Calculated properties

crystal; space group; case; functional; remark; result
SnCo2Li; Fm-3m; -; LDA; -; average electron speed at the Fermi level 3.060 10⁵ m/s
Al3Ag; P4/mmm; -; PBEsol; doubtful; average electron speed at the Fermi level 9.425 10⁵ m/s
Cu3Au-type CdPt3; -; lattice parameters set to Pt3Zn values; RPBE; doubtful; average electron speed at the Fermi level 4.382 10⁵ m/s
Sn3In; Fm-3m; -; r²SCAN+rVV10; doubtful; average electron speed at the Fermi level 11.00 10⁵ m/s
AlTl3; P4/mmm; -; PBE; doubtful; average electron speed at the Fermi level 8.419 10⁵ m/s
AgSn3; Pm-3m; -; PBEsol; -; average electron speed at the Fermi level 8.334 10⁵ m/s
ordered NiSe0.5S0.5; P-6m2; +1.8% shear deformation between [1-100] and [0001]; LDA; -; "average electron speed at the Fermi level 3.925 10⁵ m/s; strain-induced change in total energy 0.048 meV/atom; shear stress σs 0.093 GPa"
Ag2AuSn; P3m1; -; WC; -; average electron speed at the Fermi level 10.29 10⁵ m/s